DFT results

formula; symmetry; system; functional; density of states within about 0.4 eV of the Fermi energy [states/eV per atom]
Sc6Mg3O; R-3m; neutral Mg on the Sc site (site 1 of 2), 40 atoms/cell; r2SCAN meta-GGA; 1.199
Pd3SrP; C2/m; neutral Pd-site vacancy (12-fold site), 30 atoms/cell; EV93; 0.430
Al5Ba3; P63/mmc; -; HSE03; 0.394
ordered In2.5Ga0.5S4; I-4; neutral In-site vacancy (6-fold site), 28 atoms/cell; r2SCAN+SOC; 0.107